Computed values

Hg5SeTe4 (space group Cm, #8); Stillinger-Weber (force field); lowest zone-center optical phonon frequency (negative if imaginary) 41.30 cm-1
AlNbAs2Br2 (space group Pm, #6); PET-MAD-S 1.6+D3(BJ) (machine-learned potential); lowest zone-center optical phonon frequency (negative if imaginary) 67.88 cm-1
Ta2NbC3 (space group Immm, #71); PET-OMat-S (machine-learned potential); lowest zone-center optical phonon frequency (negative if imaginary) 106.3 cm-1
FeCoNi (space group P2/m); SevenNet-l3i5 (machine-learned potential); lowest zone-center optical phonon frequency (negative if imaginary) 74.97 cm-1
TiCrC2 (space group R-3m, #166); DFT-PBE (remark: doubtful); lowest zone-center optical phonon frequency (negative if imaginary) 162.2 cm-1
TiVGe2Si2 (space group F222); PET-MAD-S 1.6 (machine-learned potential); lowest zone-center optical phonon frequency (negative if imaginary) 131.6 cm-1
In4GaP2As3 (space group R3m, #160); PET-OMat-S (machine-learned potential); lowest zone-center optical phonon frequency (negative if imaginary) 33.48 cm-1
Ba2TiNbS6 (space group P-3m1); DFT (LDA); lowest zone-center optical phonon frequency (negative if imaginary) -73.94 cm-1
Li3GaAl2O6 (space group C2/m, #12); DFT-PBEsol; lowest zone-center optical phonon frequency (negative if imaginary) 185.0 cm-1
HfTi2N3 (space group C2/c, #15); DFT-PBEsol; lowest zone-center optical phonon frequency (negative if imaginary) 121.4 cm-1
Mg2SnS3 (space group Immm, #71); SevenNet-l3i5 (machine-learned potential); lowest zone-center optical phonon frequency (negative if imaginary) 43.16 cm-1
In3PAsSb (space group Cm); PET-MAD-S 1.6 (machine-learned potential); lowest zone-center optical phonon frequency (negative if imaginary) 48.51 cm-1
NiIn4 (space group Ccce, #68); PET-OMat-S (machine-learned potential); lowest zone-center optical phonon frequency (negative if imaginary) 20.54 cm-1
Ti2HfCN2 (space group Imm2, #44); PET-MAD-S 1.6 (machine-learned potential); lowest zone-center optical phonon frequency (negative if imaginary) 165.6 cm-1
ZrTiPt2Si2 (space group Pmn21, #31); DFT-PBE; lowest zone-center optical phonon frequency (negative if imaginary) 73.74 cm-1
Ga2Al3PAs4 (space group I-4m2, #119); DFT-PBEsol; lowest zone-center optical phonon frequency (negative if imaginary) 60.01 cm-1
Co2PtAl (space group Pmmm, #47); EAM (force field); lowest zone-center optical phonon frequency (negative if imaginary) 106.1 cm-1
SnGe4Te5 (space group Cm, #8); SevenNet-l3i5 (machine-learned potential); lowest zone-center optical phonon frequency (negative if imaginary) 35.48 cm-1
SnSi2CGe2 (space group Imm2, #44); PET-OMAD-S (machine-learned potential); lowest zone-center optical phonon frequency (negative if imaginary) 63.08 cm-1
YVSi2 (space group Pmc21, #26); SevenNet-l3i5 (machine-learned potential); lowest zone-center optical phonon frequency (negative if imaginary) 98.96 cm-1
In2GaAl2Sb5 (space group R3m); PET-MAD-S 1.6 (machine-learned potential); lowest zone-center optical phonon frequency (negative if imaginary) 28.86 cm-1
HfPdBi (space group I4mm, #107); DFT-PBE; lowest zone-center optical phonon frequency (negative if imaginary) 48.78 cm-1
VNbO4 (space group P-421m); MACE-MPA-0 (machine-learned potential); lowest zone-center optical phonon frequency (negative if imaginary) 82.03 cm-1
CaCdS2O8 (space group Amm2); DFT-PBEsol; lowest zone-center optical phonon frequency (negative if imaginary) 48.85 cm-1
TiWTe8 (space group P422); DFT-PBEsol; lowest zone-center optical phonon frequency (negative if imaginary) -69.69 cm-1
Li4SSe (space group R-3m, #166); PBE+D4; lowest zone-center optical phonon frequency (negative if imaginary) 112.8 cm-1
Au5CuSn6 (space group P-3m1, #164); SevenNet-l3i5 (machine-learned potential); lowest zone-center optical phonon frequency (negative if imaginary) 21.69 cm-1
MoPb2 (space group P6422, #181); DFT-PBEsol; lowest zone-center optical phonon frequency (negative if imaginary) 48.55 cm-1
Al4GeO8 (space group C2/m); rigid-ion Morse (force field); lowest zone-center optical phonon frequency (negative if imaginary) 175.7 cm-1
Ti2TaAl3 (space group Pmmm); DFT-PBEsol; lowest zone-center optical phonon frequency (negative if imaginary) 72.15 cm-1
Au2Ge2Te5 (space group P-3m1, #164); DFT-PBE; lowest zone-center optical phonon frequency (negative if imaginary) -30.07 cm-1
CdHgZnS3 (space group Cm, #8); Stillinger-Weber (force field); lowest zone-center optical phonon frequency (negative if imaginary) 80.55 cm-1